Simulation summary

Crystal; Space group; Method; Enthalpy of formation [eV per atom]
tetragonal Ca1 Lu1 S2; P4/mmm; r2SCAN meta-GGA; -2.26